- RuCoAg2 [P-3m1, trigonal]: r2SCAN meta-GGA a-axis lattice constant 2.730 Å, lattice parameter c 18.47 Å
- HfMoN [P4/nmm], Zr substituting for Hf, 25% Zr: r2SCAN meta-GGA a-axis lattice constant 3.185 Å, lattice parameter c 7.820 Å, average distance from the dopant site to its 5 nearest neighbors 2.267 Å, relative change in volume per atom 0.596 %
- Ta2Nb3CN4 [P-6m2]: r2SCAN meta-GGA a-axis lattice constant 2.967 Å, lattice parameter c 14.36 Å
- TiW2Mn [F-43m, cubic]: r2SCAN meta-GGA a-axis lattice constant 6.144 Å
- Hg5Zn2Te7 [F222], In substituting for Hg (site 1 of 3), 1 in 10: r2SCAN meta-GGA a-axis lattice constant 6.454 Å, lattice constant b 6.454 Å, lattice parameter c 45.55 Å, average distance from the dopant site to its 4 nearest neighbors 2.855 Å, relative change in volume per atom 1.272 %
- Zr5InPb3 [P63/mcm, hexagonal], Zn replacing In (Zn_In), 1/4 substitution: r2SCAN meta-GGA a-axis lattice constant 8.870 Å, lattice parameter c 6.002 Å, average distance from the dopant site to its 8 nearest neighbors 2.844 Å, relative change in volume per atom -0.987 %
- Ti2CrIr [P4/mmm, tetragonal]: r2SCAN meta-GGA (remark: doubtful: a missing or small moment may come from starting with too little spin, or none) a-axis lattice constant 4.336 Å, lattice parameter c 3.025 Å
- Mg3Cd3Se4Te2 [P3m1, trigonal], As replacing Te (As_Te) (next to 4 Cd), 1/8 substitution: r2SCAN meta-GGA a-axis lattice constant 4.355 Å, lattice parameter c 21.51 Å, average distance from the dopant site to its 4 nearest neighbors 2.599 Å, relative change in volume per atom -1.106 %
- Sc2Ge2Se5 [Cm, monoclinic]: r2SCAN meta-GGA a-axis lattice constant 12.44 Å, lattice constant b 5.519 Å, lattice parameter c 8.814 Å
- Ge3Zr2TiO9 [P3, trigonal], B replacing Ge (B_Ge) (site 2 of 3), 1/9 substitution: HSE06 hybrid DFT a-axis lattice constant 5.677 Å, lattice parameter c 7.339 Å, average distance from the dopant site to its 3 nearest neighbors 1.396 Å, relative change in volume per atom 0.693 %
- Sr2NiPt3Si4 [P-4m2, tetragonal]: r2SCAN meta-GGA a-axis lattice constant 4.241 Å, lattice parameter c 9.936 Å, calculated density 8.654 g/cm3, mean nearest-neighbour distance 2.607 Å, mean Si–neighbor distance (4 nearest neighbors) 2.447 Å
- Ti2NbAl3 [Cmmm, orthorhombic], In replacing Al (In_Al) (next to 4 Al, 2 Nb and 6 Ti), 1/18 substitution: r2SCAN meta-GGA a-axis lattice constant 3.994 Å, lattice constant b 12.01 Å, lattice parameter c 4.094 Å, average distance from the dopant site to its 12 nearest neighbors 2.900 Å, relative change in volume per atom 0.965 %
- B2 PtAl: r2SCAN meta-GGA a-axis lattice constant 3.066 Å, calculated density 12.80 g/cm3, mean nearest-neighbour distance 2.655 Å, mean Pt–neighbor distance (8 nearest neighbors) 2.655 Å; vs experiment: PtAl (P213): density = 12.8 g/cm³ (X-ray)
- Mg2Hg4Se3Te3 [P1, triclinic], Al replacing Hg (Al_Hg) (site 3 of 4), 1/12 substitution: r2SCAN meta-GGA a-axis lattice constant 4.510 Å, lattice constant b 8.866 Å, lattice parameter c 9.892 Å, average distance from the dopant site to its 4 nearest neighbors 2.544 Å, relative change in volume per atom -0.343 %
- Ba4RhO [P2/m, monoclinic]: r2SCAN meta-GGA a-axis lattice constant 7.307 Å, lattice constant b 4.293 Å, lattice parameter c 7.493 Å
- V6FeIr [Pm-3, cubic], Al replacing Fe (Al_Fe), 1/4 substitution: r2SCAN meta-GGA a-axis lattice constant 4.711 Å, average distance from the dopant site to its 12 nearest neighbors 2.683 Å, relative change in volume per atom 1.286 %